crystal; system; theory; remark; result
Q³ α-cristobalite SiO2(101) surface (4.9 SiOH nm⁻²); band of the bend of OH bonded to Hf and Si (one mode per cell) at the reacting site before the step O-HfCl3* + H2Se → O-HfCl2(SeH)* + HCl (earlier: HfCl4 binds at O-H and loses Cl as HCl), 1.6 nm² cell; HSE06-D3(BJ); not checked against measurements; infrared intensity per cell for polarization perpendicular to the surface 120 km/mol
a-GaZnO (Ga:Zn = 1:2); "Zn atom (bonded to 4 O; 3.88 Å from the defect) at an O vacancy (charge 0; the missing O was bonded to 1 Ga and 2 Zn; nearest metals Ga at 1.5 Å, Zn at 1.5 Å, Zn at 2.1 Å, Ga at 3.2 Å and Zn at 3.4 Å)"; r2SCAN; "such values missed their lab check; a learned potential made the glass"; "electric quadrupole interaction constant C_Q(⁶⁷Zn) 20.5 MHz; η_Q 0.40"
reaction CH* → C* + H* on Ni-terminated δ-Ni2Si(100) (axes b < a < c) precovered with 13.4 Si per nm²; 1.05 nm² cell; harmonic transition-state theory on r2SCAN+rVV10//rev-vdW-DF2; "the same calculation in rev-vdW-DF2 missed its lab check on clean surfaces' barriers; the surface itself rearranges"; log₁₀(k_−1/s⁻¹), reverse step, per site with θ = 1 for each reacting adsorbate, T = 300 °C -0.8
gas-phase ligand-exchange reaction Hf(CH3O)(CH3)3 + Al(CH3)3 → Hf(CH3)4 + Al(CH3O)(CH3)2; -; ωB97X-D3(BJ); -; "d(Hf–C) of the new bond in the first product 2.22 Å; MBO(Hf–C) for the new bond in the first product 1.01; q_Hirshfeld(Hf) in product 1 0.80 e; Al–O internuclear separation for the new bond in the second-listed product 1.70 Å; BO_Mayer(Al–O) of the new bond in product 2 1.14; Hirshfeld charge on Al in the second product 0.62 e"